Simulation summary

Formula  Case  Theory  Remark  Removal energy of the most easily removed site found, with surface species providing any ligands [eV]
initially bare GaAs(110), after adsorbing 4.4 HCl per nm²  removal of one surface atom as GaCl3(g), 1.35 nm² cell  rev-vdW-DF2//r²SCAN+rVV10  not checked against measurements; an upper bound  3.11
rearranged form of amorphous Ta2O5 with OH, after adsorbing 6.3 HCl per nm²  removal of one surface atom as TaCl5(g), 1.27 nm² cell  HSE06//r²SCAN+rVV10  not checked against measurements; a rebuilt layer, which a real surface needn't reach; an upper bound; one patch of a glass that a learned potential made; the starting surface has a lower form  2.48